Calculated properties

Sr2La2In3 (R-3m) by r2SCAN => shear modulus μ 11.6 GPa, modulus of elasticity 30.9 GPa, negative ratio of transverse to axial strain 0.34, mass density 5.28 g/cm3, bulk modulus 31.2 GPa, universal anisotropic index 2.5
K2UBr6 (P-31m) by r2SCAN+rVV10 => average volume of potassium atoms by Bader partitioning 22.1 Å³, average volume of uranium atoms by Bader partitioning 20.1 Å³, average volume of bromine atoms by Bader partitioning 43.1 Å³
Mg4IrPdSi2 (P-6m2) by r2SCAN => intensity reflection coefficient at 450 nm 46 %, intensity reflection coefficient at 550 nm 48 %, intensity reflection coefficient at 633 nm 48 %, intensity reflection coefficient at 650 nm 47 %
Hf4AuGaN2 (P-6m2) by r2SCAN => perceptual lightness L* 79, colour parameter a* 0.00, CIE 1976 b* coordinate 3, C*ab 3
Mo2Rh3Ir3 (Pm) by r2SCAN => volume per atom 14 A^3/atom
Mg7Si2O8(OH)6 (P6_3) by r2SCAN shifted to the HSE06 gap => direct absorption onset at α = 1 μm⁻¹ 7.07 eV, theoretical onset energy in excess of the band gap Eg 0.36 eV, direct absorption onset at α = 10 μm⁻¹ 7.76 eV, linear absorption coefficient (direct transitions, 589 nm) 0.00 per μm, ideal solar cell efficiency for a 0.5 μm thick absorber with direct absorption only 0.0 %
C8H8N6NiS2 (P21/c) by r2SCAN+rVV10 => N–H nearest-neighbor distance 1.02 Å, C–H nearest-neighbor distance 1.08 Å, C–N nearest-neighbor distance 1.17 Å, C–S nearest-neighbor distance 1.63 Å, Ni–N nearest-neighbor distance 2.01 Å
CuIr2O6 (P4_2/mnm) by r2SCAN+U => partial DOS of Cu 3d states at EF per eV and Cu atom 0.28, partial DOS of Ir 5d states at EF per eV and Ir atom 0.68, partial DOS of O 2p states at EF per eV and O atom 0.25